At the HSE06 level, AcHBr₂ (#194) shows a calculated band gap of 5.31 eV.

At the r2SCAN level, LaMg₂Cu₉ intermetallic (#194) shows a bulk modulus of 106 GPa.

According to r2SCAN, Ba₃ZnGa₃ intermetallic (#12) has a nearest neighbours (Zn–Ga) of 2.56 Å, a nearest neighbours (Ga–Ga) of 2.74 Å, a nearest neighbours (Ba–Zn) of 3.41 Å and a nearest neighbours (Ba–Ga) of 3.43 Å.

According to r2SCAN+rVV10, ErMo(CN)₈·4H₂O (#129) has a hole mass (in the ab plane) of 48 m_e and a hole mass (along c) of 9.3 m_e.